An O vacancy paired with a H interstitial in monoclinic hafnium dioxide (P21/c, #14) (charge -2, at a 4-fold site of O, C1 symmetry, local vibrational mode: the 3rd highest of 3) was studied in RPBE at r2SCAN's lattice (remark: may lie within the host's longitudinal optical band), where its harm. freq. equals 827 1/cm. Within rev-vdW-DF2, the band of the rock of CH3 bonded to Si (the highest in wavenumber of 3 such; 2 modes per cell) at the reacting site after the step O-H* + O-SiMe2(NMe2)* → (O)2SiMe2* + HNMe2 (earlier: SiMe2(NMe2)2 binds at O-H and loses NMe2 as HNMe2) on amorphous SiO2 surface model (OH coverage = 4.1 nm⁻²) (1.5 nm² cell) (remark: such values missed their lab check in r2SCAN+rVV10; one small patch, and a learned potential made the glass; the product may have lower forms) is found to have a mean harmonic wavenumber weighted by IR intensity of 850 1/cm.